BEEF-vdW gives Y2PtZn in Amm2 a V/N of 23.1 Å³/atom.